Relaxed structures from a DFT study of the P vacancy at the P core of the perfect 60° dislocation in InP (F-43m)

They can include metastable forms and reference structures, such as a clean host or a free molecule. Learned potentials proposed many of the starting structures, and made any amorphous part.

The defect in the dipole's cell (In288P287, charge +2, net moment 1 μB), relaxed in r2SCAN:
575
Lattice="19.6787 -20.5315 -0.9592 23.5939 20.5315 0.4259 0 0 16.707" pbc="T T T"
P 25.754 -0.47 -0.318
P 23.934 -3.845 -0.039
In 19.07 -2.977 -0.038
In 26.347 -2.986 -0.035
P 21.714 -7.255 0.134
In 24.121 -6.407 0.107
P 16.718 -3.873 0.057
P 31.575 -3.564 0.105
P 21.513 -17.531 0.2
In 23.964 -16.652 0.198
P 24.132 -14.086 0.223
In 26.574 -13.252 0.241
P 26.64 -10.667 0.205
In 21.779 -9.818 0.203
In 29.072 -9.795 0.238
P 29.089 -7.185 0.156
In 16.916 -6.423 0.21
In 31.517 -6.219 0.207
In 12.003 -3.126 0.17
In 16.807 -16.691 0.259
P 16.952 -14.137 0.327
In 19.343 -13.245 0.255
P 19.38 -10.686 0.256
In 14.628 -9.888 0.393
P 14.571 -7.353 0.397
In 34.206 -2.888 0.411
P 12.238 -10.71 0.529
In 9.824 -6.59 0.608
P 42.153 -0.469 0.574
In 37.477 0.436 0.609
P 7.415 -7.317 0.735
P 9.775 -4.085 0.749
P 35.003 -0.412 0.69
P 37.999 2.957 0.761
In 5.355 -2.919 0.907
In 33.444 4.065 0.936
In 35.851 7.3 0.883
P 33.435 6.573 0.995
P 6.097 -0.437 1.066
In 1.331 0.466 1.097
P 31.086 3.184 1.068
In 31.013 10.692 1.089
P 9.186 2.893 1.196
In 28.657 7.357 1.171
P 28.618 9.883 1.197
In 8.643 0.348 1.253
In 11.722 3.647 1.347
P 11.762 6.272 1.307
P 26.308 6.426 1.307
In 14.181 7.222 1.348
P 14.204 9.83 1.279
P 21.482 9.813 1.347
In 16.643 10.678 1.339
In 23.881 10.694 1.306
P 16.725 13.259 1.335
P 23.951 13.251 1.338
In 26.343 14.156 1.284
In 26.445 3.882 1.365
P 19.108 6.39 1.402
In 21.517 7.254 1.381
In 19.173 14.095 1.368
P 19.405 16.657 1.431
P 26.549 16.707 1.376
In 21.864 17.545 1.43
P 16.843 2.959 1.493
P 24.102 2.962 1.485
In 19.266 3.831 1.503
P 14.855 -0.542 1.601
P 29.314 -0.417 1.733
In 17.265 0.419 1.674
In 24.527 0.432 1.738
P 22.158 -0.461 1.762
In 22.674 -2.987 2.027
In 31.42 0.861 2.029
P 20.289 -3.851 2.065
P 27.679 -3.799 2.089
In 15.519 -3.025 2.125
In 30.121 -2.89 2.132
P 25.374 -7.241 2.207
In 20.498 -6.405 2.218
In 27.797 -6.377 2.227
P 17.937 -17.575 2.338
In 20.351 -16.659 2.293
P 20.522 -14.1 2.338
In 22.936 -13.229 2.312
P 22.991 -10.664 2.294
P 30.273 -10.712 2.344
In 18.194 -9.83 2.348
In 25.412 -9.816 2.286
P 18.116 -7.277 2.295
P 32.729 -7.156 2.319
P 13.182 -3.913 2.337
In 15.807 -13.255 2.427
P 15.817 -10.716 2.465
In 13.346 -6.49 2.453
In 35.203 -6.384 2.46
P 35.393 -3.806 2.506
In 11.04 -9.891 2.626
In 37.913 -2.991 2.563
P 10.994 -7.368 2.697
P 38.572 -0.485 2.69
In 41.026 0.426 2.667
In 6.304 -6.398 2.837
In 8.83 -2.98 2.848
In 34.049 0.683 2.818
In 36.946 3.92 2.863
P 6.454 -3.859 2.95
P 34.553 3.166 3.002
P 37.009 6.448 2.954
P 9.967 -0.717 3.124
In 32.255 7.382 3.097
P 2.499 -0.427 3.165
In 4.984 0.455 3.179
P 5.485 2.996 3.236
In 29.913 4.053 3.168
P 29.865 6.563 3.246
P 32.215 9.899 3.163
In 7.986 3.806 3.289
P 8.097 6.387 3.296
In 27.45 10.743 3.297
In 10.549 7.209 3.373
In 25.114 7.289 3.398
P 17.855 9.807 3.432
P 25.073 9.84 3.385
In 20.279 10.667 3.436
In 13.001 10.755 3.351
P 27.504 13.285 3.353
In 22.782 14.114 3.435
P 13.082 2.835 3.499
P 27.642 3.015 3.459
P 15.435 6.368 3.458
P 22.733 6.399 3.471
In 17.872 7.233 3.483
P 20.364 13.231 3.452
P 23.02 16.67 3.507
In 25.441 17.595 3.477
P 20.511 2.969 3.609
In 15.559 3.797 3.559
In 22.896 3.847 3.561
In 13.881 0.425 3.693
P 18.521 -0.457 3.806
In 20.912 0.431 3.811
In 28.074 0.505 3.783
P 25.755 -0.466 3.86
P 23.935 -3.843 4.139
In 19.066 -2.974 4.128
In 26.348 -2.983 4.143
P 16.715 -3.887 4.22
P 21.716 -7.254 4.312
P 29.09 -7.184 4.334
In 24.122 -6.405 4.284
P 31.575 -3.564 4.281
P 21.518 -17.532 4.372
In 16.806 -16.691 4.434
In 23.97 -16.657 4.363
P 24.135 -14.09 4.397
In 26.577 -13.254 4.421
In 19.343 -13.242 4.431
P 19.381 -10.683 4.434
P 26.641 -10.669 4.383
In 21.78 -9.816 4.38
In 29.072 -9.795 4.419
In 16.912 -6.441 4.381
In 31.517 -6.219 4.384
P 16.953 -14.138 4.502
In 14.618 -9.858 4.545
P 14.543 -7.315 4.536
In 12.092 -3.545 4.55
In 34.204 -2.888 4.587
P 12.235 -10.7 4.695
P 42.166 -0.468 4.742
In 9.797 -6.586 4.809
In 37.473 0.437 4.783
P 7.397 -7.311 4.92
P 9.723 -4.055 4.949
P 35.001 -0.412 4.865
P 37.999 2.958 4.937
In 5.4 -2.916 5.052
In 8.784 0.295 5.131
In 33.445 4.07 5.111
In 35.852 7.309 5.054
P 6.193 -0.45 5.24
P 31.087 3.186 5.243
P 33.436 6.578 5.169
In 1.35 0.462 5.252
In 28.657 7.36 5.347
In 31.014 10.696 5.268
P 9.221 2.865 5.367
P 28.618 9.887 5.374
In 26.444 3.883 5.541
P 11.769 6.276 5.474
P 26.308 6.428 5.483
In 14.185 7.226 5.536
P 14.206 9.833 5.454
P 21.486 9.816 5.522
In 16.645 10.679 5.515
In 23.886 10.698 5.479
P 16.727 13.26 5.51
P 23.962 13.255 5.511
In 19.175 14.096 5.542
In 26.355 14.162 5.453
P 26.583 16.711 5.541
In 11.747 3.655 5.564
P 19.111 6.393 5.581
In 21.52 7.257 5.557
P 19.408 16.658 5.605
In 21.868 17.547 5.601
P 16.851 2.959 5.674
P 24.101 2.963 5.662
In 19.27 3.834 5.679
P 14.899 -0.551 5.841
P 22.147 -0.459 5.934
P 29.316 -0.415 5.908
In 17.293 0.423 5.869
In 24.519 0.432 5.911
P 20.278 -3.846 6.238
In 22.666 -2.985 6.2
In 31.421 0.863 6.206
P 27.68 -3.798 6.266
In 15.536 -3.053 6.3
In 30.122 -2.889 6.309
P 25.375 -7.24 6.384
In 20.492 -6.402 6.391
In 27.798 -6.375 6.404
P 17.938 -17.577 6.51
In 20.352 -16.658 6.462
P 20.521 -14.1 6.512
In 22.935 -13.229 6.483
P 22.991 -10.663 6.469
P 30.274 -10.72 6.52
In 18.19 -9.829 6.525
In 25.412 -9.814 6.461
P 18.11 -7.275 6.472
P 32.729 -7.158 6.495
In 15.804 -13.248 6.593
P 15.809 -10.706 6.619
In 35.202 -6.385 6.636
In 13.378 -6.565 6.675
P 13.262 -4.02 6.688
P 35.392 -3.807 6.681
In 37.911 -2.991 6.735
In 11.037 -9.906 6.8
In 41.025 0.425 6.83
P 11.002 -7.387 6.867
P 38.571 -0.486 6.861
In 6.277 -6.43 7.037
In 34.051 0.684 6.995
In 36.946 3.923 7.037
P 6.378 -3.892 7.145
In 8.763 -3.119 7.135
P 37.008 6.452 7.125
P 34.554 3.167 7.176
P 2.51 -0.429 7.323
In 5 0.453 7.315
In 29.911 4.05 7.344
In 32.253 7.376 7.273
P 32.21 9.892 7.34
P 9.577 -0.693 7.42
P 5.483 2.992 7.406
In 7.985 3.777 7.443
P 29.863 6.559 7.421
P 8.103 6.367 7.466
In 27.441 10.73 7.476
In 13.001 10.752 7.528
P 27.479 13.27 7.535
P 13.139 2.871 7.649
P 27.64 3.014 7.634
P 15.452 6.385 7.635
P 22.73 6.398 7.648
In 10.554 7.196 7.551
In 25.11 7.284 7.575
P 17.862 9.818 7.608
P 25.065 9.833 7.562
In 20.285 10.673 7.612
P 20.368 13.237 7.626
In 22.786 14.117 7.606
In 25.452 17.595 7.635
In 15.56 3.809 7.736
In 22.893 3.845 7.739
In 17.878 7.248 7.661
P 23.028 16.673 7.676
In 13.584 0.322 7.845
P 20.508 2.97 7.787
P 18.52 -0.453 8.004
P 25.752 -0.468 8.032
In 20.909 0.432 7.992
In 28.072 0.503 7.957
P 23.932 -3.843 8.312
In 19.065 -2.973 8.311
In 26.346 -2.984 8.317
P 16.718 -3.877 8.42
P 21.515 -17.533 8.542
In 23.965 -16.652 8.53
P 21.712 -7.253 8.485
P 29.09 -7.185 8.51
In 24.119 -6.405 8.459
P 31.576 -3.564 8.458
In 16.807 -16.692 8.605
P 24.133 -14.087 8.569
In 26.577 -13.256 8.584
In 19.342 -13.245 8.606
P 19.379 -10.686 8.608
P 26.641 -10.67 8.555
In 21.778 -9.816 8.554
In 29.073 -9.797 8.592
In 16.918 -6.428 8.565
In 31.518 -6.219 8.56
P 11.435 -0.694 8.618
P 16.951 -14.138 8.669
In 14.631 -9.901 8.729
P 14.578 -7.37 8.738
In 12.047 -3.138 8.777
In 34.207 -2.888 8.763
P 12.236 -10.712 8.869
P 42.154 -0.469 8.907
In 9.81 -6.628 8.987
P 35.005 -0.412 9.041
In 37.479 0.436 8.958
P 7.4 -7.335 9.101
P 37.999 2.958 9.111
P 9.787 -4.136 9.16
In 35.85 7.299 9.23
In 5.346 -2.934 9.256
In 33.443 4.064 9.287
P 33.434 6.571 9.344
In 1.333 0.465 9.4
P 31.086 3.179 9.418
In 31.006 10.678 9.447
P 6.049 -0.449 9.455
In 8.563 0.398 9.487
In 28.653 7.35 9.524
P 9.208 2.904 9.559
P 14.205 9.832 9.631
P 28.61 9.875 9.552
In 26.337 14.151 9.636
In 11.775 3.621 9.706
In 26.442 3.879 9.718
P 11.77 6.259 9.653
P 26.304 6.423 9.659
In 14.182 7.223 9.706
In 21.518 7.256 9.734
P 21.482 9.815 9.7
In 16.644 10.679 9.691
In 23.88 10.694 9.657
P 23.947 13.249 9.69
P 16.725 13.26 9.686
In 19.173 14.096 9.716
P 26.54 16.701 9.724
P 16.85 2.964 9.849
P 24.099 2.961 9.839
P 19.111 6.394 9.757
P 19.404 16.658 9.777
In 21.863 17.545 9.765
In 19.264 3.835 9.859
P 14.898 -0.53 10.015
P 22.153 -0.46 10.11
P 29.313 -0.418 10.084
In 17.26 0.421 10.063
In 24.522 0.431 10.087
P 20.286 -3.848 10.415
P 27.677 -3.8 10.441
In 22.671 -2.985 10.377
In 31.421 0.856 10.379
In 15.515 -3.007 10.494
In 30.12 -2.891 10.485
In 20.351 -16.663 10.638
P 22.988 -10.664 10.645
In 25.41 -9.817 10.636
P 25.373 -7.242 10.559
In 20.496 -6.403 10.569
In 27.796 -6.378 10.58
P 17.936 -17.575 10.687
P 20.52 -14.103 10.689
In 22.934 -13.23 10.659
P 30.274 -10.718 10.695
In 18.193 -9.831 10.701
P 18.117 -7.277 10.651
P 32.73 -7.157 10.672
In 15.81 -13.27 10.772
P 15.822 -10.734 10.801
In 13.367 -6.566 10.826
In 35.204 -6.384 10.812
P 13.259 -4.046 10.785
P 35.395 -3.806 10.858
In 37.915 -2.991 10.912
In 11.04 -9.93 10.981
P 38.576 -0.485 11.038
In 41.032 0.425 11.008
P 11.004 -7.418 11.051
In 6.274 -6.447 11.208
In 34.052 0.681 11.17
In 36.946 3.916 11.213
P 6.367 -3.909 11.325
In 8.761 -3.167 11.279
P 37.008 6.444 11.302
P 34.552 3.164 11.353
P 2.418 -0.426 11.505
In 4.86 0.488 11.495
In 29.91 4.042 11.52
In 32.25 7.364 11.45
P 32.209 9.877 11.517
P 5.463 3.005 11.581
In 7.966 3.816 11.627
P 8.094 6.393 11.644
P 29.86 6.55 11.598
P 9.533 -0.731 11.664
In 10.555 7.199 11.717
P 25.06 9.83 11.739
In 27.437 10.724 11.653
In 13.001 10.754 11.704
P 27.472 13.262 11.711
P 13.121 2.844 11.836
P 27.638 3.009 11.811
P 15.443 6.376 11.81
P 22.729 6.397 11.825
In 17.871 7.241 11.836
In 25.109 7.281 11.752
P 17.856 9.813 11.785
In 20.278 10.669 11.789
P 20.357 13.232 11.804
In 22.772 14.111 11.785
In 25.407 17.59 11.814
In 15.55 3.798 11.907
In 22.894 3.846 11.916
P 22.995 16.667 11.853
P 20.511 2.971 11.963
In 13.628 0.31 12.061
In 28.071 0.499 12.135
P 18.544 -0.451 12.174
P 25.75 -0.47 12.21
In 20.922 0.434 12.169
P 23.932 -3.845 12.491
In 19.07 -2.97 12.486
In 26.345 -2.986 12.495
In 24.119 -6.407 12.637
P 16.728 -3.879 12.584
P 31.576 -3.564 12.635
P 21.509 -17.532 12.725
In 23.958 -16.649 12.715
P 24.131 -14.084 12.749
P 26.639 -10.665 12.734
In 21.777 -9.818 12.733
P 21.712 -7.255 12.665
P 29.09 -7.186 12.686
In 16.914 -6.428 12.738
In 31.517 -6.22 12.737
In 16.808 -16.694 12.788
In 19.342 -13.246 12.784
In 26.573 -13.249 12.769
P 19.378 -10.686 12.788
In 29.073 -9.798 12.769
P 11.444 -0.838 12.79
P 16.951 -14.14 12.857
In 14.634 -9.914 12.898
P 14.581 -7.389 12.885
In 12.09 -3.313 12.904
In 34.208 -2.889 12.94
P 12.24 -10.724 13.052
P 42.143 -0.469 13.099
In 37.482 0.435 13.136
In 9.804 -6.654 13.162
P 35.007 -0.412 13.218
P 7.392 -7.352 13.275
P 9.776 -4.162 13.326
P 37.999 2.957 13.29
In 5.311 -2.937 13.411
In 35.851 7.29 13.409
In 33.443 4.06 13.465
P 33.433 6.567 13.523
P 5.934 -0.431 13.597
In 8.39 0.406 13.637
In 1.316 0.468 13.614
P 31.085 3.178 13.597
In 31.002 10.663 13.621
P 9.168 2.889 13.723
In 28.651 7.343 13.701
P 28.605 9.867 13.728
P 11.759 6.262 13.827
P 26.301 6.418 13.837
P 14.202 9.829 13.808
In 23.877 10.692 13.834
In 26.33 14.148 13.809
In 11.74 3.629 13.865
In 26.441 3.875 13.895
P 19.11 6.396 13.933
In 14.178 7.22 13.878
In 21.518 7.256 13.91
P 21.479 9.814 13.876
In 16.641 10.677 13.868
P 23.94 13.247 13.866
P 16.723 13.259 13.864
In 19.17 14.095 13.897
P 26.511 16.7 13.895
P 16.852 2.965 14.022
P 24.098 2.958 14.016
In 19.265 3.837 14.032
P 19.4 16.656 13.959
In 21.858 17.545 13.956
P 14.937 -0.517 14.218
In 17.293 0.424 14.226
P 22.154 -0.461 14.293
P 29.314 -0.419 14.261
In 24.523 0.429 14.268
P 20.284 -3.848 14.595
P 27.678 -3.8 14.618
In 15.529 -3.008 14.649
In 22.67 -2.987 14.557
In 31.422 0.855 14.556
P 25.374 -7.241 14.737
In 20.492 -6.403 14.747
In 30.121 -2.891 14.662
In 20.351 -16.661 14.823
In 22.935 -13.231 14.841
P 22.99 -10.665 14.823
In 25.41 -9.815 14.815
P 18.11 -7.274 14.829
P 32.728 -7.159 14.85
In 27.796 -6.377 14.757
P 17.937 -17.577 14.869
P 20.521 -14.102 14.868
P 30.273 -10.721 14.874
In 18.189 -9.828 14.881
P 13.314 -4.12 14.947
In 15.806 -13.255 14.957
P 15.811 -10.714 14.994
In 13.397 -6.623 14.992
In 35.202 -6.386 14.991
P 35.393 -3.808 15.037
In 37.912 -2.992 15.094
In 11.038 -9.932 15.158
P 11.016 -7.421 15.226
P 38.571 -0.486 15.221
In 41.025 0.425 15.199
In 34.053 0.681 15.348
In 6.26 -6.46 15.375
In 8.679 -3.181 15.401
In 36.946 3.918 15.393
P 6.303 -3.923 15.486
P 11.49 -0.975 15.453
P 34.553 3.165 15.533
P 37.008 6.447 15.486
In 32.25 7.365 15.628
P 9.356 -0.705 15.72
P 2.444 -0.426 15.702
In 4.898 0.484 15.728
In 29.91 4.043 15.698
P 32.208 9.878 15.695
P 5.459 3.007 15.766
In 7.96 3.802 15.808
P 8.092 6.384 15.824
P 29.86 6.552 15.776
In 27.433 10.718 15.829
In 10.549 7.196 15.897
In 25.107 7.278 15.929
P 25.057 9.826 15.916
In 13 10.751 15.881
P 27.461 13.255 15.886
P 13.109 2.913 16.018
P 27.638 3.01 15.989
P 15.446 6.384 15.985
P 22.727 6.395 16.002
In 17.875 7.246 16.011
P 17.858 9.816 15.962
In 20.281 10.671 15.967
P 20.361 13.234 15.983
In 22.778 14.113 15.966
P 23.007 16.669 16.038
In 25.425 17.592 16.009
P 20.507 2.968 16.139
In 15.564 3.811 16.08
In 22.893 3.843 16.093
In 13.55 0.399 16.174
In 28.074 0.5 16.312
P 18.541 -0.458 16.351
In 20.922 0.432 16.352
